DFT results

bare amorphous InGaZnO4, intact adsorbed GaEt3, coverage 0.86 per nm² by r2SCAN on r2SCAN+rVV10 geometries (remark: one small patch, and a learned potential made the glass; partly dissociated, with a bond stretched by over 18%; at best metastable, as a reacted form is lower) => E_vac(with adsorbate) − E_vac(without adsorbate) -0.75 eV
Si(100)-(2×1), with one Cl on each dimer atom, reacted SO2 (inserted into a surface Si-Si bond), coverage 0.85 per nm² by r2SCAN on r2SCAN+rVV10 geometries (remark: other products may be lower) => E_vac(with adsorbate) − E_vac(without adsorbate) -0.04 eV
α-cristobalite SiO2(101) surface with 4.9 single silanol groups per nm², adsorbed product of the step O-SiMe2(NMe2)* + H → O-SiMe(NMe2)* + CH4 (earlier: SiMe2(NMe2)2 binds at O-H and loses NMe2 as HNMe2), coverage = 0.61/nm2 by r2SCAN on r2SCAN+rVV10 geometries (remark: the product may have lower forms) => E_vac(with adsorbate) − E_vac(without adsorbate) -0.47 eV
amorphous Si3N4 with 4.3 NH2 and 4.3 NH per nm², reacted hexafluorobutadiene (split into C4F5 (on N) and F (on Si)), coverage 0.86 per nm² by r2SCAN on r2SCAN+rVV10 geometries (remark: one small patch, and a learned potential made the glass; the surface is metastable, as it has a lower form; other products may be lower) => E_vac(with adsorbate) − E_vac(without adsorbate) 1.12 eV
bare (-111) surface of monoclinic HfO2, reacted ClF3 (split into ClF (on O) and 2 × F (on Hf)), coverage = 0.76/nm2 by r2SCAN on r2SCAN+rVV10 geometries (remark: other products may be lower) => E_vac(with adsorbate) − E_vac(without adsorbate) -0.05 eV
AlN(0001) with its top Al layer fully capped by NH2 and NH3 in a 3:1 ratio, reacted HBr (split into Br (with no bond to the surface) and H (on N)), coverage = 1.00/nm2 by r2SCAN on r2SCAN+rVV10 geometries (remark: the slab has an unscreened polarization field; other products may be lower) => E_vac(with adsorbate) − E_vac(without adsorbate) 1.88 eV
bare MgO(100), intact adsorbed HfCl4, coverage 0.71 per nm² by r2SCAN on r2SCAN+rVV10 geometries (remark: a bond of the surface opens) => E_vac(with adsorbate) − E_vac(without adsorbate) 0.91 eV
bare α-Al2O3(0001), intact adsorbed AlMe2(OiPr), coverage 0.73 per nm² by r2SCAN on r2SCAN+rVV10 geometries (remark: at best metastable, as a reacted form is lower) => E_vac(with adsorbate) − E_vac(without adsorbate) -0.60 eV
hydroxylated wurtzite ZnO(0001) (5.6 bridging OH/nm²), adsorbed product of the step O-H* + InMe3 → O-InMe2* + CH4, coverage = 0.92/nm2 by r2SCAN on r2SCAN+rVV10 geometries (remark: the slab has an unscreened polarization field; the product may have lower forms) => E_vac(with adsorbate) − E_vac(without adsorbate) 1.02 eV
hydroxylated (-111) surface of monoclinic ZrO2 with 4.5 bridging OH groups per nm², reacted B2H6 (rearranged), coverage = 0.75/nm2 by r2SCAN on r2SCAN+rVV10 geometries (remark: other products may be lower) => E_vac(with adsorbate) − E_vac(without adsorbate) 0.22 eV